Simulation summary

Q: What does RPBE//r2SCAN+rVV10 give for the etch step (*N)2HfF2 + HF(g) → (*N)HfF3 + *NH (HF breaking the Hf-N back bond; once the site has reacted with 1 HF; Hf in place of the reacting Si atom; the site also has a dative bond to *NH; the site also has a dative bond to *NH2) on NH2/NH-terminated β-Si3N4(0001) (6.0 NH2/nm², 6.0 NH/nm²) (simulation cell of 1.50 nm²) (remark: not checked against measurements; other bonds change too)?
A: The ΔEr for the best of the sites examined (separated reactants to product) is -1.31 eV.

Task: estimate the optB86b-vdW result for a bilayer of SnSSe (Se-Sn-S from the bottom) on SnSSe (S-Sn-Se from the bottom) in AbC BcA stacking (site letters run upward through the stack, cations lowercase and anions uppercase) (remark: not checked against measurements; sensitive to the choice of valence shells).
Answer: ΔE_stack vs. AbC AbC 21.42 meV per unit cell and interlayer distance between facing atomic planes 3.152 Å

Q: What does r²SCAN give for an Ag-for-Al substitution (Ag_Al) in ScAl in Pm-3m, #221?
A: The partial charge on silver from Bader analysis is -1.38 e, the atomic magnetic moment of silver is 0 Bohr magnetons, the relaxation volume ΔV_rel is 4.1 Å^3, the shortest silver-scandium distance is 2.91 Å and the shortest silver-aluminum distance is 3.34 Å.

Q: What does HSE give for V_O with added H near the a-HfO2/a-Al2O3 interface (1.9 Å into the a-HfO2 from interface 1) (remark: one site in one model; a metastable level; this method missed its lab check)?
A: The +1/0 CTL referenced to the VBM of amorphous HfO2 is 4.41 eV and the 0/-1 CTL referenced to the VBM of amorphous HfO2 is 4.19 eV.